Calculations on Ba3Pb5 (space group Cmcm) with r2SCAN yield a density of 8.04 g/cm³, an energy above competing phases of 5 meV/atom, a cohesive energy of 3.20 eV/atom and a states at Fermi level of 0.52 per eV per atom. When it is measured, the density is 8.39 g/cm³ (Pu3Pd5 type, X-ray diffraction).

Calculations on ZnBe4O5 (space group P2_1) with r2SCAN yield a density of 3.93 g/cm³, an energy above competing phases of 36 meV/atom and a cohesive energy of 5.76 eV/atom.